Simulation summary

| Formula | System | Functional | V 3d weight in the excess-electron MO of the relaxed anion [%] | O 2p weight in the excess-electron MO of the relaxed anion [%] | Contribution from outside the free atoms' occupied shells to the extra electron's orbital in the optimised anion [%] | r.m.s. radius of the attached electron's orbital in the geometry-optimised anion [Å] |
|---|---|---|---|---|---|---|
| gaseous VO(OEt)3 | name: triethoxooxovanadium | ωB97M-V//ωB97X-D3(BJ) | 78 | 14 | 5 | 1.2 |